First-principles data

According to DFT (r2SCAN), rhombohedral Fe2BiGdO6 [R3] has a density of 7.93 g/cm³ and a cohesive energy of 5.35 eV/atom. At the r²SCAN+rVV10 level, orthorhombic Ge3TeSe2 [Pnma] shows a density of 5.49 g/cm³, an energy above competing phases of 48 meV/atom and a cohesive energy of 3.48 eV/atom. At the DFT (r2SCAN) level, orthorhombic SnPd4As [Pnma] shows a density of 10.55 g/cm³, an energy above competing phases of 19 meV/atom, a cohesive energy of 4.21 eV/atom and a states at Fermi level of 0.29 per eV per atom. At the DFT-PBEsol level, Sc2SeS [R3m] shows a density of 4.55 g/cm³, an energy above competing phases of 34 meV/atom and a states at Fermi level of 0.16 per eV per atom. When CuO (monoclinic, C2/c) is measured, the density is 6.4 g/cm³ (298 K). According to r²SCAN+U, CuO [C2/c] has a density of 6.60 g/cm³ and an energy above competing phases of 39 meV/atom. According to DFT (r2SCAN), tetragonal NbHfCN [P4/mmm] has a density of 10.72 g/cm³, a cohesive energy of 7.47 eV/atom and a states at Fermi level of 0.347 per eV per atom. According to r²SCAN+rVV10, monoclinic AlGaCd2Sb2Te2 [Pm] has a density of 5.42 g/cm³, an energy above competing phases of 19 meV/atom and a cohesive energy of 2.85 eV/atom. At the r²SCAN+rVV10 level, tetragonal Cu3Pd4H3 [I4mm] shows a density of 10.18 g/cm³, an energy above competing phases of 13 meV/atom, a cohesive energy of 3.81 eV/atom and a states at Fermi level of 0.20 per eV per atom. According to DFT (r2SCAN), Nb2In2N [P63/mmc] has a density of 8.15 g/cm³, an energy above competing phases of 87 meV/atom, a cohesive energy of 5.03 eV/atom and a states at Fermi level of 0.54 per eV per atom. According to DFT (r2SCAN), RaSc2O4 [C2/c] has a density of 6.28 g/cm³, an energy above competing phases of 5 meV/atom and a cohesive energy of 6.52 eV/atom. According to r²SCAN+rVV10, cubic AlIn3Li4Ge4 [P-43m] has a density of 4.81 g/cm³, an energy above competing phases of 3 meV/atom and a cohesive energy of 3.19 eV/atom. According to DFT (r2SCAN), tetragonal AlBe2LiSe4 [I-4] has a density of 3.88 g/cm³, an energy above competing phases of 39 meV/atom and a cohesive energy of 3.92 eV/atom. At the DFT (r2SCAN) level, orthorhombic Bi4NbCs7 [Pmn21] shows a density of 5.09 g/cm³, an energy above competing phases of 36 meV/atom and a cohesive energy of 2.15 eV/atom. At the DFT (r2SCAN) level, cubic CuSi2 [Fm-3m] shows a density of 4.51 g/cm³, an energy above competing phases of 289 meV/atom, a cohesive energy of 4.16 eV/atom and a states at Fermi level of 0.31 per eV per atom. According to vdW-DF3-opt2, monoclinic YC [C2/m] has a density of 4.72 g/cm³, an energy above competing phases of 85 meV/atom and a states at Fermi level of 0.66 per eV per atom. According to DFT (r2SCAN), rhombohedral MgCa4Sr5Te10 [R3m] has a density of 4.46 g/cm³, an energy above competing phases of 45 meV/atom and a cohesive energy of 3.94 eV/atom. At the r²SCAN+U level, Mn3HF5 [Cmmm] shows a density of 3.78 g/cm³ and an energy above competing phases of 22 meV/atom. At the DFT (r2SCAN) level, monoclinic WBaO3F2 [P21/c] shows a density of 5.87 g/cm³, an energy above competing phases of 31 meV/atom and a cohesive energy of 6.00 eV/atom. At the DFT (r2SCAN) level, cubic Pb4Dy12B3C [Im-3m] shows a density of 9.45 g/cm³, an energy above competing phases of 24 meV/atom and a states at Fermi level of 0.26 per eV per atom. According to r²SCAN+rVV10, InSi2AsSe6 [P-31c] has a density of 4.89 g/cm³ and a cohesive energy of 3.60 eV/atom. According to DFT (r2SCAN), monoclinic CuNi3P8 [C2/m] has a density of 4.79 g/cm³, an energy above competing phases of 78 meV/atom, a cohesive energy of 4.04 eV/atom and a states at Fermi level of 0.33 per eV per atom. According to DFT (r2SCAN), tetragonal In2AgAsS2 [P-4m2] has a density of 5.10 g/cm³, an energy above competing phases of 29 meV/atom and a cohesive energy of 3.23 eV/atom. At the DFT-PBEsol level, hexagonal Be4MgBa [P6/mmm] shows a density of 3.17 g/cm³, an energy above competing phases of 352 meV/atom and a states at Fermi level of 0.51 per eV per atom. According to DFT (r2SCAN), hexagonal AlSc4O3 [P63/mmc] has a density of 3.98 g/cm³, an energy above competing phases of 116 meV/atom, a cohesive energy of 5.98 eV/atom and a states at Fermi level of 0.31 per eV per atom.